Simulation summary

Calculations on the α-Al2O3(0001)-supported Sb_6 cluster (bare support) (adsorbed without reacting with the surface) with DFT-PBEsol (remark: the same calculation in r2SCAN+rVV10 missed its lab check; the flat form isn't level) yield an energy of the heaped or upright form less the flat-lying form of -0.71 eV.
Calculations on palladium cluster (n = 5) on a bare TiN(111) substrate with an titanium-terminated surface (adsorbed without reacting with the surface) with RPBE (remark: the same calculation in r2SCAN+rVV10 missed its lab check; a larger cell may hold a lower, longer shape; the slab's magnetism may be an artefact) yield an energy of the heaped or upright form less the flat-lying form of 2.18 eV.
With rev-vdW-DF2, we obtain for In_4/AlN(10-10) (clean surface) (adsorbed without reacting with the surface) (remark: the same calculation in r2SCAN+rVV10 missed its lab check) an energy of the heaped or upright form less the flat-lying form of 0.61 eV.
Calculations on 6-atom silver nucleus on α-cristobalite SiO2(101) bearing 4.9 single (non-geminal) silanols per nm² (adsorbed without reacting with the surface) with r2SCAN+rVV10 (remark: this method missed its lab check; the flat form isn't level) yield an energy of the heaped or upright form less the flat-lying form of -0.02 eV.
With rev-vdW-DF2, we obtain for Bi_5 supported on Si(100)(2×1)-H, two H per dimer (one on each dimer atom) (adsorbed without reacting with the surface) (remark: the same calculation in r2SCAN+rVV10 missed its lab check; the flat form isn't level) an energy of the heaped or upright form less the flat-lying form of -0.96 eV.
Calculations on cluster of 6 Pt atoms on Cu(100) (adsorbed without reacting with the surface) with r2SCAN+rVV10 (remark: this method missed its lab check; a larger cell may hold a lower, longer shape; rests on an intact structure that is metastable against reacting with the surface) yield an energy of the heaped or upright form less the flat-lying form of 1.20 eV.
Calculations on Ir3 on S-deficient monolayer MoS2 (freestanding, one S vacancy per 16 top S sites) (adsorbed without reacting with the surface) with rev-vdW-DF2 (remark: the same calculation in r2SCAN+rVV10 missed its lab check) yield an energy of the heaped or upright form less the flat-lying form of 1.03 eV.
Calculations on a 3-atom Ru cluster on Rh(111) (unreacted with the surface) with DFT-PBEsol (remark: the same calculation in r2SCAN+rVV10 missed its lab check; its magnetic state differs between methods) yield an energy of the heaped or upright form less the flat-lying form of 1.83 eV.
With r2SCAN+rVV10, we obtain for a cluster of 4 Mo atoms on the clean (100) surface of distorted cubic TaN (adsorbed without reacting with the surface) (remark: this method missed its lab check; rests on an intact structure that is metastable against reacting with the surface; the program warned about an electronic state; the slab's magnetism may be an artefact; a soft, vacancy-free slab, unlike the real crystal) an energy of the heaped or upright form less the flat-lying form of 2.06 eV.
Calculations on Pt_3 supported on the 0.25 ML (2×2) phase of hcp-bound O on Ru(0001) (adsorbed without reacting with the surface) with r2SCAN+rVV10 (remark: this method missed its lab check; the program warned about an electronic state; the slab's magnetism may be an artefact) yield an energy of the heaped or upright form less the flat-lying form of 1.39 eV.